L12 Pd₃Fe was studied in EAM (force field), where its lowest zone-center optical phonon frequency (negative if imaginary) equals 134.7 cm-1.
trigonal tellurium was studied in PBE+D3, where its lowest zone-center optical phonon frequency (negative if imaginary) equals 79.36 cm-1.
Within DFT (PBE), Sc₂ZrN₂S₂ [P-6m2, no. 187] (lattice fixed to that of In₂ZrN₂S₂) is found to have a lowest zone-center optical phonon frequency (negative if imaginary) of -181.5 cm-1.
zinc-blende boron monophosphide ((001) in-plane biaxial strain of +1.5%) was studied in DFT (LDA), where its lowest zone-center optical phonon frequency (negative if imaginary) equals 807.7 cm-1.
Within PET-OMat-S (machine-learned potential), Bi₂SbS₃ [P-3m1, no. 164] is found to have a lowest zone-center optical phonon frequency (negative if imaginary) of 26.16 cm-1.
cubic perovskite caesium lead fluoride ((001) in-plane biaxial strain of -0.75%) was studied in MACE-MPA-0 (machine-learned potential), where its lowest zone-center optical phonon frequency (negative if imaginary) equals -39.59 cm-1.
Within SevenNet-0 (machine-learned potential), BaCaZr2O6 [Fm-3m] is found to have a lowest zone-center optical phonon frequency (negative if imaginary) of -175.9 cm-1.
Within PET-OMat-S (machine-learned potential), KMnH₃ [Pm-3m, no. 221] is found to have a lowest zone-center optical phonon frequency (negative if imaginary) of 165.3 cm-1.
NaI [Fm-3m] (-4.5% uniaxial strain along [111], other dimensions held) was studied in MACE-MPA-0 (machine-learned potential), where its lowest zone-center optical phonon frequency (negative if imaginary) equals 107.2 cm-1.
Within GFN1-xTB (tight binding), CuAu-ordered GaAlAs2 [P-4m2] (+2% biaxial strain in the (001) plane, other dimensions held) is found to have a lowest zone-center optical phonon frequency (negative if imaginary) of 65.03 cm-1.
Within SevenNet-l3i5 (machine-learned potential), CaCdGeP₂ [P6₃mc, no. 186] (-1% uniaxial deformation along [11-20]) is found to have a lowest zone-center optical phonon frequency (negative if imaginary) of 21.05 cm-1.
Within PET-OMat-S (machine-learned potential), ordered W₀.₅Mo₀.₅O₃ [P4cc, no. 103] is found to have a lowest zone-center optical phonon frequency (negative if imaginary) of -107.3 cm-1.
Within PET-MAD-S 1.6 (machine-learned potential), Ru₃Rh [P-6m2, no. 187] ((0001) in-plane biaxial strain of -1.5%, no out-of-plane cell relaxation) is found to have a lowest zone-center optical phonon frequency (negative if imaginary) of 120.7 cm-1.
AlB2-type zirconium boride was studied in rev-vdW-DF2, where its lowest zone-center optical phonon frequency (negative if imaginary) equals 451.9 cm-1.
W2MoSi6 [C222] was studied in PET-OMat-S (machine-learned potential), where its lowest zone-center optical phonon frequency (negative if imaginary) equals 142.2 cm-1.
Within PET-OMat-S (machine-learned potential), CaLuB6C6 [R3m] (remark: doubtful: it relaxed to a cell whose proportions differ from the given one's by over 8%) is found to have a lowest zone-center optical phonon frequency (negative if imaginary) of 69.44 cm-1.
disodium peroxide [Immm, no. 71] ((010) in-plane biaxial strain of -3.6%) was studied in DFT (PBE), where its lowest zone-center optical phonon frequency (negative if imaginary) equals 209.4 cm-1, its mean clamped-ion dielectric constant equals 2.400 and its isotropically averaged refractive index n(λ → ∞) equals 1.549.
Within DFT (r2SCAN), zinc-blende SiGe [F-43m] (+3.6% shear strain between [110] and [001]) is found to have a lowest zone-center optical phonon frequency (negative if imaginary) of 407.5 cm-1 and a mean clamped-ion dielectric constant of 13.04.
Within MACE-MPA-0 (machine-learned potential), CdSi2 [R-3m] is found to have a lowest zone-center optical phonon frequency (negative if imaginary) of 73.17 cm-1.
Ca₃Ga₂O₅Cl₂ [I4/mmm, no. 139] was studied in PBE+D3(BJ), where its lowest zone-center optical phonon frequency (negative if imaginary) equals -64.94 cm-1.
NaTaSO₂ [P4/mmm, no. 123] was studied in DFT (r2SCAN) (remark: doubtful), where its lowest zone-center optical phonon frequency (negative if imaginary) equals -196.8 cm-1.
Within DFT (LDA), a freestanding sheet of Sb₂SeTe₂ is found to have a lowest zone-center optical phonon frequency (negative if imaginary) of 51.75 cm-1.
PtNi₃Al₄ [Pm, no. 6] was studied in MACE-MPA-0 (machine-learned potential), where its lowest zone-center optical phonon frequency (negative if imaginary) equals 97.24 cm-1.
CaHgOS [P63mc] (-0.8% biaxial strain in the (0001) plane) was studied in SevenNet-0 (machine-learned potential), where its lowest zone-center optical phonon frequency (negative if imaginary) equals 26.50 cm-1.